Q: What does DFT (r2SCAN) give for MgAl2SiO6 in P-3m1, no. 164?
A: The computed smallest direct gap is 2.071 eV.

Q: What does DFT (PBEsol) give for LiFe6Ge4 in R-3m (-1.5% biaxial strain in the (0001) plane)?
A: The strain normal to the (0001) plane is 0.990 %.

Q: What does optB88-vdW give for Y4AgHg2In in R-3m, no. 166 (+3.38% shear deformation between [0001] and [11-20])?
A: The density of states within about 0.2 eV of the Fermi level is 1.075 states/eV per atom.

Q: What does PET-OMAD-S (machine-learned potential) give for Sr2TiSnO6 in I4/m, no. 87 (+3% axial strain in the [001] direction)?
A: The energy relative to the unstrained cell is 7.672 meV/atom and the uniaxial stress, positive in tension is 6.377 GPa.